{"compound": "Al₁₆Ir₇Sc₆", "space_group": "Fm-3m, #225", "method": "DFT-r2SCAN", "orbital-resolved DOS at EF for Sc 3d (eV⁻¹ per Sc atom)": 1.01, "orbital-resolved DOS at EF for Ir 5d (eV⁻¹ per Ir atom)": 0.29, "orbital-resolved DOS at EF for Al 3p (eV⁻¹ per Al atom)": 0.25}
{"compound": "GaMgCa₂N", "space_group": "P4/mmm, #123", "method": "DFT-r2SCAN", "orbital-resolved DOS at EF for Ca 3d (eV⁻¹ per Ca atom)": 0.37, "orbital-resolved DOS at EF for Ga 4s (eV⁻¹ per Ga atom)": 0.016, "orbital-resolved DOS at EF for Ga 4p (eV⁻¹ per Ga atom)": 1.47, "orbital-resolved DOS at EF for N 2p (eV⁻¹ per N atom)": 0.39}
{"compound": "AuAg₂Zr", "space_group": "I-4m2, #119", "method": "DFT-r2SCAN", "orbital-resolved DOS at EF for Zr 4d (eV⁻¹ per Zr atom)": 1.61, "orbital-resolved DOS at EF for Ag 4d (eV⁻¹ per Ag atom)": 0.075, "orbital-resolved DOS at EF for Au 5d (eV⁻¹ per Au atom)": 0.099}
{"compound": "V₃NiS₆", "space_group": "P-1, #2", "method": "DFT-r2SCAN", "orbital-resolved DOS at EF for Ni 3d (eV⁻¹ per Ni atom)": 0.32, "orbital-resolved DOS at EF for V 3d (eV⁻¹ per V atom)": 0.97, "orbital-resolved DOS at EF for S 3p (eV⁻¹ per S atom)": 0.14}
{"compound": "CaY3Mg2", "space_group": "P4/mmm", "method": "DFT-r2SCAN", "orbital-resolved DOS at EF for Ca 3d (eV⁻¹ per Ca atom)": 0.66, "orbital-resolved DOS at EF for Y 4d (eV⁻¹ per Y atom)": 1.52}
{"compound": "Au₃PtY₂", "space_group": "Pmm2, #25", "method": "DFT-r2SCAN", "orbital-resolved DOS at EF for Y 4d (eV⁻¹ per Y atom)": 0.94, "orbital-resolved DOS at EF for Pt 5d (eV⁻¹ per Pt atom)": 0.20, "orbital-resolved DOS at EF for Au 5d (eV⁻¹ per Au atom)": 0.071}
{"compound": "Nb2Cr3Al", "space_group": "R-3m", "method": "DFT-r2SCAN", "orbital-resolved DOS at EF for Nb 4d (eV⁻¹ per Nb atom)": 0.50, "orbital-resolved DOS at EF for Cr 3d (eV⁻¹ per Cr atom)": 0.53, "orbital-resolved DOS at EF for Al 3p (eV⁻¹ per Al atom)": 0.14}
{"compound": "Bi₂AuPd₉", "space_group": "P4/mmm, #123", "method": "DFT-r2SCAN", "orbital-resolved DOS at EF for Pd 4d (eV⁻¹ per Pd atom)": 0.54, "orbital-resolved DOS at EF for Au 5d (eV⁻¹ per Au atom)": 0.21, "orbital-resolved DOS at EF for Bi 6s (eV⁻¹ per Bi atom)": 0.047, "orbital-resolved DOS at EF for Bi 6p (eV⁻¹ per Bi atom)": 0.22}